compound, space group, case, functional, compression modulus [GPa], measured
hcp La, -, -, HSE12s, 26, "La (dhcp, P63/mmc): bulk modulus 24.3 GPa"
C₁₂H₁₈Cd₂Cl₄N₆S₂, P1̄, -, rVV10, 16, -
LiPt3, Pm-3m, on the lattice of ErPt3, PET-OMat-S (machine-learned potential), 60, -
CoFe₇, R3̄m, -, EAM (force field), 175, -
CuKO₂Zn, C2/m, -, MACE-MPA-0 (machine-learned potential), 49, -
Os₂Sc, Fd3̄m, constrained to the NpOs₂ lattice, MACE-MPA-0 (machine-learned potential), 201, -
InSeO3F, P-1, -, SevenNet-l3i5+D3(BJ) (machine-learned potential), 36, -
ZrGa3, I4/mmm, -, SevenNet-0 (machine-learned potential), 90, -
Hf3Ge2SiN8, R3m, -, SevenNet-0 (machine-learned potential), 225, -
Te, Pm3̄m, -, DFT-LDA, 59, Te (P3121): bulk modulus 23 GPa (measurement temperature between 1 and 300 K)
Co₃SnY₃, Cmcm, -, MACE-MPA-0 (machine-learned potential), 80, -
ordered Tl₂Se₂.₅Te₀.₅, I4/m, -, SevenNet-l3i5 (machine-learned potential), 27, -
Mo₂V₃, R3̄m, -, PET-OMat-S (machine-learned potential), 206, -
In₃Ni₁₂Sn, P4/mmm, -, SevenNet-l3i5 (machine-learned potential), 157, -
ordered Ge₁.₇₅Si₀.₂₅C, P3m1, -, PET-MAD-S 1.6 (machine-learned potential), 109, -
Au₂GdPb, Fm3̄m, -, r2SCAN meta-GGA, 88, -